Calculated properties

r2SCAN+rVV10 gives an isolated slab with 6 metal-atom layers built from bulk ferroelectric Pca21 ZrO₂ in the (001) orientation (polar c axis, 1 HCl adsorbed on each surface per 27 Å² cell, surfaces labeled by the as-cut polarization) (remark: not checked against measurements; the film left that phase as it relaxed, and what it became depends on the search) an interlayer relaxation between cation layers 1 and 2 relative to the bulk (numbered from the positive polar surface) of 3.3 %, an interlayer relaxation between cation layers 2 and 3 relative to the bulk (numbered from the positive polar surface) of 2.7 %, an interlayer relaxation between cation layers 4 and 5 relative to the bulk (numbered from the positive polar surface) of 2.4 % and an interlayer relaxation between cation layers 5 and 6 relative to the bulk (numbered from the positive polar surface) of 1.1 %.